First-principles data

crystal	symmetry	system	method	result	lab value
Ti2VH6	I4/mmm, tetragonal	-	PBE	shear modulus 40 GPa; Young's modulus 110 GPa	-
Li3CuSe2	Ibam, orthorhombic	-	r2SCAN	density 3.61 g/cm³; energy above competing phases 38 meV/atom; cohesive energy 3.35 eV/atom	-
KNaSrSn	F-43m, cubic	-	r2SCAN	density 3.36 g/cm³; energy above competing phases 37 meV/atom; cohesive energy 2.12 eV/atom	-
Be2CrO4H	P-3m1	-	r2SCAN+rVV10	energy of formation -2.5 eV/atom	-
ordered GaSe0.5S0.5	R3m, rhombohedral	-	PBE	density 3.85 g/cm³; energy above competing phases 11 meV/atom; cohesive energy 3.35 eV/atom	-
Pb6LaO7Br	Cmcm, orthorhombic	-	r2SCAN+rVV10	density 8.37 g/cm³; energy above competing phases -5 meV/atom; cohesive energy 4.65 eV/atom	-
NaTmYb2O4	Cmmm, orthorhombic	-	r2SCAN	energy of formation -3.1 eV/atom	-
CsZn4P3	P4/mmm, tetragonal	gap: HSE06, wavelength: 589, thickness: 500	r2SCAN with independent particles and HSE06's gap, where absorption reaches 1 per μm	photon energy at which absorption reaches 1 per μm 2.25 eV	-
Ni3MnFe2O8	Cm	-	r2SCAN	volume 10 Å³/atom	-
LiFe5O8	P4332, cubic	-	r2SCAN+U	bulk modulus 173 GPa	-
NaHg2O2I	P6222	-	r2SCAN+rVV10	shear modulus 13 GPa; Young's modulus 34 GPa	-
MgGeP2	P41212, tetragonal	-	r2SCAN	density 2.86 g/cm³; cohesive energy 3.42 eV/atom	MgGeP2 (sphalerite, F-43m): density = 2.92 g/cm³ (298 K, X-ray)